Simulation summary

Calculations on a cluster of 4 Co atoms on α-cristobalite SiO$_{2}$(101) with 4.9 surface Cl per nm² (most stable structure located, not reacted with the substrate) with r2SCAN+rVV10 (remark: this method missed its lab check; may include a change of the surface itself; a lower flat form between the capping groups may have been missed; a much lower form may have been missed; rests on an intact structure that is metastable against reacting with the surface; the flat form may be barely stable, or a saddle) yield an energy released per atom on forming the adsorbed cluster from free gas-phase atoms (positive if exothermic) of 2.07 eV and a fragmentation energy into adsorbed clusters of 2 and 2 atoms of 2.59 eV.